Within r²SCAN molecular dynamics, one impact of a neutral 5 eV Cl atom on W(110) without adsorbates (0° off normal, aimed 0.1 Å from the uppermost W, initial line of flight 0.10 Å from top W and 1.48 Å from W at depth 2.1 Å, T_sub = 0 K, depth w.r.t. the uppermost host atom (+ below, − above)) (remark: one trajectory, not a mean) is found to have a potential energy gained by the system at time 1.3 fs of -1.62 eV, a potential energy gained by the system at time 11.5 fs of -2.66 eV, a potential energy gained by the system at time 21 fs of -3.37 eV, a potential energy gained by the system at time 33.6 fs of 4.40 eV, a potential energy gained by the system at time 37.1 fs of 2.09 eV and a potential energy gained by the system at time 50.1 fs of -2.81 eV.
Within r²SCAN molecular dynamics, one impact of a neutral 25 eV Ar atom on F/Si(100)-(2×1) (two F per dimer, one on each atom) (incident along the normal, aimed at a point 0.1 Å from the highest atom, which is F, on a line that passes 0.11 Å from F 1.5 Å above the top and 0.60 Å from Si at the top, slab at 0 K, depths below the host's highest atom, negative above it) (remark: one trajectory, not a mean) is found to have a potential energy gained by the system at time 88.1 fs of 12.67 eV, a potential energy gained by the system at time 129.5 fs of 18.94 eV, a potential energy gained by the system at time 213.5 fs of 14.06 eV, a potential energy gained by the system at time 294.3 fs of 12.20 eV, a potential energy gained by the system at time 387.3 fs of 10.53 eV and a potential energy gained by the system at time 441.3 fs of 10.09 eV.
Within r²SCAN molecular dynamics, the recoil ejection of O from the surface of clean monoclinic HfO2(-111) surface (1.31 nm² slab at 0 K, O launched at 10.77 eV along the outward normal from 0.46 Å below the top atom, 3 bonds to substrate Hf, single run) is found to have a potential energy gained by the system at time 4.81 fs of 1.21 eV, a potential energy gained by the system at time 10.15 fs of 3.89 eV, a potential energy gained by the system at time 15.52 fs of 6.16 eV, a potential energy gained by the system at time 23.76 fs of 7.87 eV, a potential energy gained by the system at time 33.86 fs of 8.64 eV and a potential energy gained by the system at time 43.55 fs of 9.08 eV.
One impact of a neutral 6.8 eV Xe atom on Pt(111) without adsorbates (approach at 45° from perpendicular, extrapolated incoming path passing two first-layer Pt atoms at 0.88 and 1.29 Å, target temperature 0 K, depth increasing inward from the highest host atom) was studied in r²SCAN molecular dynamics (remark: one trajectory, not a mean), where its potential energy gained by the system at time 119.5 fs equals 3.34 eV, its potential energy gained by the system at time 143 fs equals 1.89 eV, its potential energy gained by the system at time 202.8 fs equals 1.97 eV, its potential energy gained by the system at time 232.1 fs equals 2.20 eV, its potential energy gained by the system at time 261.4 fs equals 2.07 eV and its potential energy gained by the system at time 320.4 fs equals 1.48 eV.